Calculated properties

ScInPbI6 (P312)
functional: HSE06
electron effective mass: 2.28 m_e